Simulation summary

crystal, symmetry, case, functional, remark, result
wurtzite gallium nitride, P63mc, "pair made of manganese incorporated on the gallium sublattice and arsenic incorporated on the nitrogen sublattice, charge 0, spin 2, about C3v symmetry, nucleus: N with 4 Ga at 1.99 to 2.01 Å, 2.54 Å from the atom with the most spin", PBEsol on HSE06 geometries, -, isotropic ¹⁴N hfcc 1.03 MHz; ¹⁴N anisotropic hyperfine constant b (A∥ = a + 2b) 0.14 MHz; C_Q(¹⁴N) 0.54 MHz; site spin magnetisation (Voronoi-cell integration) 0.020 electrons
adsorbed HN(CH3)2 on the Al/Cu-terminated (001) facet of the η2 phase of CuAl (lattice parameters a > c > b), -, -, rev-vdW-DF2, this method missed its lab check, "E_ads (negative if bound) -1.40 eV; energy of formation from CH4(g), NH3(g) and H2(g) 0.49 eV"
amorphous 4:1:1 indium-gallium-zinc oxide, -, "Zn atom (neighbours O at 1.97, 2.09, 2.12 and 2.21 Å; H at 1.64 Å; nearest metal In at 2.79 Å; 1.64 Å from the defect) at interstitial H (charge -1; as H on metal; nearest metals Zn at 1.6 Å, In at 1.9 Å, Ga at 2.8 Å, In at 2.9 Å and Ga at 3.0 Å)", HSE06 on r²SCAN geometries, such values missed their lab check; a learned potential made the glass; usually not the lowest form at this charge; includes a lasting rearrangement of the glass, electric quadrupole interaction constant C_Q(⁶⁷Zn) 29.9 MHz; electric field gradient asymmetry parameter 0.86
"the aqueous conversion of [Hg(NO3)2(H2O)4] (octahedral, singlet, ligand bound by 2 O) to [Hg(NO3)2(H2O)3] (trigonal bipyramidal, singlet, ligand bound by 2 O)", -, "balanced by liquid water; ligand, in any protonation state: nitrate", ωB97M-V/SMD//B3LYP-D4 with 12 explicit outer waters and a learned potential's vibrations, not checked against measurements; unsure by about 10 kJ/mol, standard free energy change ΔG° at 25 °C 8.0 kJ/mol
amorphous Ga2O3, -, "reaction Ga-O + NH3 → Ga-NH2 + H-O of one molecule with one Ga-O bond, at one 2.01 Å bond picked as typical, with the attacked Ga bonded to 6 O, and the leaving O to 3 Ga at angles of 112° and 136° to the bond", transition-state theory on r²SCAN+rVV10, "not checked against measurements; a learned potential made the glass; other bonds change too; rough, as the saddle's unstable mode wasn't resolved; a higher saddle may lie on the way; no tunnelling or back reaction", pre-exponential factor including the ZPE term at 25 °C (log10 of the value in s⁻¹) 14.4; pre-exponential factor including the ZPE term at 400 °C (log10 of the value in s⁻¹) 13.5; pre-exponential factor including the ZPE term at 900 °C (log10 of the value in s⁻¹) 13.3
amorphous Y2O3 network, -, "one triplet O2 molecule, static geometry at the minimum-energy site of one simulation cell, centre 2.32 Å from the closest atom of the guest-free glass, closest contact O···O = 2.40 Å", r²SCAN+rVV10, "a learned potential made the glass; bonds of the glass change; the search can miss sites where the gas takes an electron or reacts; the gas is partly an ion, which semilocal DFT favours; some of the gas's spin passes to the glass", "harmonic wavenumber ν̃ of the highest-frequency guest mode in a rigid glass matrix 1150 1/cm; harmonic wavenumber ν̃ of the 2nd highest guest mode in a rigid glass matrix 280 1/cm; harmonic vibrational frequency of the guest's 3rd highest mode with the glass atoms frozen 250 1/cm; guest harm. vib. freq. (4th highest, glass fixed) 230 1/cm; guest harm. vib. freq. (5th highest, glass fixed) 190 1/cm; guest harm. vib. freq. (6th highest, glass fixed) 160 1/cm"
short-circuited Pt(111)/Hf0.5Zr0.5O2(111)/Pt(111) capacitor with the film in the ferroelectric Pca2_1 phase, -, "6 cation planes thick, ordered alloy, fcc Pt strained to fit the film, abrupt single-domain model, polarization counted from cubic fluorite, with 1/2 H added for each outermost cation at its top interface, polarized away from the top interface", LDA on r²SCAN+rVV10 geometries, not checked against measurements; an electrode reconstructed in the reference capacitor, top-contact Schottky barrier for electrons minus that of the stoichiometric contact -0.29 eV
the reaction Rh(acac)(cod)* → Rh(cod)* + acac* on Rh(111) precovered with 5.1 O per nm², -, "1.57 nm² cell, acac: acetylacetonate, cod: 1,5-cyclooctadiene", RPBE//rev-vdW-DF2, DFT didn't follow the whole path; the clean surface's value is doubtful, ΔE_TS relative to the clean surface (gas-phase reference for both) 1.10 eV
zircon (ZrSiO4), -, "yttrium incorporated on the zirconium sublattice, total magnetization (μB): 1 for q = 0, 0 for q = -1", HISS, this method missed its lab check, (0/−1) defect level above the top of the valence band 0.73 eV; (0/−1) defect level below the bottom of the conduction band 6.69 eV
alpha-Al2O3, R-3c, "Ca on Al's site next to F on O's site, charge +2, spin 1, about C1 symmetry, nucleus: O with 4 Al at 1.88 to 2.13 Å and 1 O at 2.14 Å, 7.11 Å from the atom with the most spin", DFT-HSE06, -, p-orbital spin population in the atom's PAW sphere 0.412 electrons
Ru(tmm)(CO)3 adsorbed on Al-terminated RuAl(100) precovered with 6.2 CH3 per nm², -, "1.61 nm² cell, tmm: trimethylenemethane", optB88-vdW//rev-vdW-DF2, the same calculation in rev-vdW-DF2 missed its lab check on clean surfaces, E_ads (negative if bound) -0.83 eV; adsorption energy penalty vs. the clean surface (positive = weaker binding) 0.88 eV
a shorted capacitor of polar (Pca21) Hf0.5Zr0.5O2 (111) between Ru(0001) electrodes, -, "6 cation planes thick, ordered alloy, hcp Ru strained to fit the film, abrupt single-domain model, polarization counted from cubic fluorite, with Zn in place of all the outermost cations and 1 O removed for each outermost cation at its top interface, polarized away from the top interface", r²SCAN+rVV10, not checked against measurements, zero-field OOP polarization of the mid-film geometry (ref. cubic fluorite) 21.8 μC cm⁻²; D at the film center 18.6 μC cm⁻²; through-thickness strain in the middle of the film relative to bulk strained to the same in-plane lattice 0.2 %; avg. out-of-plane polar cation–anion offset (bulk) 0.17 Å
Mo(cyclo[C(CH2)CHCHCHCHCH])(PhMe) adsorbed on Mo(110) precovered with 9.1 O per nm², -, surface cell area 1.75 nm², rev-vdW-DF2, "this method missed its lab check on clean surfaces; an adsorbate's ring lies on the surface, and has nearly left its metal; it binds differently on the clean surface", adsorption energy penalty vs. the clean surface (positive = weaker binding) 2.31 eV
hydroxylated (-111) surface of monoclinic ZrO2 with 4.5 bridging OH groups per nm², -, "surface Zr atom (bonded to 7 O, and to O of the adsorbate; 1.2 Å below the adsorbate-free surface's top heavy atom) beside intact adsorbed CoCp(CO)2, θ = 0.75 nm⁻²", r²SCAN ΔSCF on r²SCAN+rVV10 geometries, "its lab check passed, but had no case like this; its calibration, in a metal, may not carry over; less sure, as electrons probably drifted into a level that the hole pulls down; less sure for a transition metal in a compound", "Zr 3d5/2 core ionization energy (relative to the vacuum level of the surface with no adsorbate, calibrated using one experimental peak) 186.59 eV"
amorphous In2O3, -, "reaction In-O + HCl → In-Cl + H-O of one molecule with one In-O bond, at one 2.21 Å bond picked for a low transition state, with the attacked In bonded to 5 O, and the leaving O to 4 In at angles of 91°, 97° and 155° to the bond", r²SCAN+rVV10, this method missed its lab check on reaction energies; a learned potential made the glass; other bonds change too; the search is unsure in glasses with a metal; the molecule falls apart with no barrier; includes a lasting rearrangement of the glass, free energy change of the reaction at 25 °C with every gaseous species at 1 bar 0.47 eV; free energy change of the reaction at 400 °C with every gaseous species at 1 bar 1.07 eV; free energy change of the reaction at 900 °C with every gaseous species at 1 bar 1.85 eV
amorphous 1:4:1 indium-gallium-zinc oxide, -, "In atom (bonded to 6 O at 2.04 to 2.61 Å), non-defective cell, melt-quench realization 6", LAK on r²SCAN geometries, "such values missed their lab check, which had only other elements; a learned potential made the glass", nuclear quadrupole interaction constant C_Q(¹¹⁵In) 236 MHz
an O vacancy with added NH near the interface of amorphous Al2O3 on amorphous In3GaZn2O8, -, 0.4 Å into the amorphous In3GaZn2O8 from interface 1, DFT-HSE06, one site in one model; the glass itself may hold the carrier; the passivant doesn't stay bonded at the defect; includes a wider rearrangement of the stack; an unsure charge correction; this method missed its lab check, (+6/+3) charge transition level above the VBM of amorphous In3GaZn2O8 1.29 eV
B diffusion along the coherent interface of Rh(111) with Ru(0001), -, "1:1 coincidence cell, rotation angle 0°, Ru strained by -0.6% and -0.6%", DFT-PBEsol, the same calculation in r2SCAN missed its lab check; an idealized interface, energy of substitutional B relative to the lowest-energy B configuration there 1.39 eV; excess energy of B on an interstitial site over the most favorable B configuration there 0.00 eV
H at the CSL interface of Mo(110) with two graphene layers, -, "one solute atom per 1.12 nm², matched at 16:22 surface cells, rotated by 6.2°, graphene strained by -0.1% and -2.6%", r²SCAN+rVV10, "not checked against measurements; an idealized interface, with no sites tried inside the graphene", "ΔE_FS of an interstitial solute, bulk Mo site to Mo fracture surface (negative if bound) -1.42 eV"
extra O atom at an interstitial site near the amorphous Al2O3/amorphous InGa3Zn2O8 interface, -, "4.4 Å into amorphous InGa3Zn2O8 from interface 1, bonded to 1 In + 2 O at charge +2 and to 1 Ga + 1 In + 1 Zn at charge -2", HISS, one site in one model; its depth differs with its charge; the same calculation in HSE06 missed its lab check, "effective electron correlation energy, U_eff, of the defect in charge state +1 0.26 eV"
reaction Ni(CH2CHCH2)Cp(g) + 8 NH3(g) → Ni(s) + 8 HCN(g) + 13 H2(g), -, -, CCSD(T) with measured sublimation enthalpies, -, Δ_rH(298 K) 12.62 eV
the reaction RhF6* → RhF5* + F* on Si-terminated MnP-type RhSi(011) (axes b < a < c) precovered with 20.2 Rh per nm², -, 1.58 nm² cell, optB88-vdW//rev-vdW-DF2, the same calculation in rev-vdW-DF2 missed its lab check on clean surfaces' barriers; an adsorbed state may be short-lived, energy barrier for the surface reaction from the adsorbed initial state 0.33 eV
α-cristobalite SiO2(101) with 4.9 single silanols per nm², -, "reaction Ga-O-H* + ZrCl4 → Ga-O-ZrCl3* + HCl (next cycle's ligand exchange; following O-H* + GaMe3 → O-GaMe2* + CH4 and then O-GaMe2* + H2O → O-GaMe(OH)* + CH4 and then O-GaMe(OH)* + H2O → O-Ga(OH)2* + CH4; the grafted Ga is bonded to one O and one OH of the surface), 1.63 nm² cell", transition-state theory on r²SCAN+rVV10, this method missed its lab check on barriers; the products lie above the transition state; the starting surface has a lower form, log10(k/s⁻¹) from the adsorbed state at 100 °C 0.6; log10(k/s⁻¹) from the adsorbed state at 200 °C 3.3; log10(k/s⁻¹) from the adsorbed state at 300 °C 5.0; log10(k/s⁻¹) from the adsorbed state at 400 °C 6.2
a-ZrO2/a-Al2O3 stack, -, Zr atom (bonded to 6 O at 2.05 to 2.60 Å; 2.1 Å from the defect's centre; 1.6 Å into the amorphous ZrO2 from the interface) at an O vacancy (charge 0; 1.8 Å into the amorphous ZrO2 from the interface) in a stack, PBEsol ΔSCF on HSE06 geometries, atoms' shifts narrowly missed their lab check; one small model of the interface, "Zr 3d core-electron binding energy shift (ΔCEBE), zeroed at the interior average of the amorphous ZrO2 film without the defect -0.96 eV; initial-state contribution to the Zr 3d core-level shift relative to the mean line position inside defect-free amorphous ZrO2 -0.19 eV; Zr 3d binding energy shift arising from final-state effects, relative to the average line inside the amorphous ZrO2 in the absence of the defect -0.77 eV"
reaction Ir(C2H4)2(acac)* → Ir(C2H4)(acac)* + C2H4* on Ir(111) precovered with 2.5 acac per nm², -, "1.61 nm² cell, acac: acetylacetonate", RPBE//rev-vdW-DF2, "the barrier may be far too high, as the path may not begin at the reactant's lowest pose", apparent activation energy relative to the gas-phase reactant 5.04 eV
cyclo[C(CH)CCHCHCH] adsorbed on Al-terminated Ni2Al3(10-11), -, -, r²SCAN+rVV10//rev-vdW-DF2, the same calculation in rev-vdW-DF2 missed its lab check, "E_f (vs. CH4(g), H2(g)) 7.08 eV"
the reaction Ni(Me-amd)2* → Ni(Me-amd)* + Me-amd* on Al/Ni-terminated NiAl(110) precovered with 12.2 Al per nm², -, "1.64 nm² cell, Me-amd: N,N'-dimethylacetamidinate", optB88-vdW//rev-vdW-DF2, "the same calculation in rev-vdW-DF2 missed its lab check on clean surfaces' barriers; the barrier may be far too high, as the top wasn't joined to the reactant; no saddle, as the path falls straight to the products; further bonds break past the saddle", "E_a,app along the proposed path (gas-phase reactant as reference) -4.21 eV"
MgZnSe2, P-4m2, "Pb on Mg's site, an ordered alloy", DFT-HSE06, a further charge may be stable, most positive stable charge 2 e; lowest value of q among the stable charge states 0.00 e
amorphous In-Ga oxide (In:Ga = 1:1), -, "O atom (bonded to 2 In and 1 Ga; to 4 In without the defect; 3.33 Å from the defect) at interstitial H (charge -1; as a hydroxyl; nearest metals Ga at 2.4 Å, In at 2.5 Å, In at 2.6 Å, Ga at 2.6 Å and Ga at 2.8 Å)", HSE06 on r²SCAN geometries, "such values missed their lab check; a learned potential made the glass; it may ionize in a larger cell; metals trap two of the electrons, and in HSE06 such forms are almost never as stable as charge +1; includes a lasting rearrangement of the glass", ¹⁷O quadrupole coupling constant (C_Q) 6.10 MHz
amorphous In-Ga oxide (In:Ga = 1:5), -, "Ga atom (bonded to 5 O at 1.86 to 2.14 Å), defect-free, quenched sample 6", LAK on r²SCAN geometries, such values missed their lab check; a learned potential made the glass, gallium-71 quadrupolar coupling C_Q -16.2 MHz
"HfO2 in the polar orthorhombic Pca2_1 structure with Al replacing 6.25% and Gd replacing 6.25% of the cations, charge-balanced by vacancies on 3.12% of the O sites", -, "at zero stress, one Hf28Al2Gd2O62 SQS realization, spatially uniform switching, roles of polar and spacer layers exchanged", HSE06 on r²SCAN+rVV10 geometries, not checked against measurements; the polar phase is strongly distorted, ferroelectric switching barrier 34.4 meV per formula unit
amorphous TiSi2O6 network, -, "one NH3 molecule, static structure, most stable location in one simulation box, center-to-nearest-atom distance in undisturbed glass: 2.16 Å, shortest contact: N···Ti 2.27 Å", r²SCAN+rVV10, a learned potential made the glass; bonds of the glass change, QTAIM charge of the molecule 0.10 e; internuclear distance of the longest bond in the molecule 1.026 Å; largest single-atom displacement of the glass network 0.66 Å; deformation energy of the glass 0.63 eV